Computed values

| compound | case | method | calculated band gap [eV] | experiment |
|---|---|---|---|---|
| chalcopyrite-type ZnSnP2 | +3% biaxial strain in the (110) plane, other dimensions held | PBE0 | 1.84 | unstrained ZnSnP2 (I-42d): band gap 1.62 eV |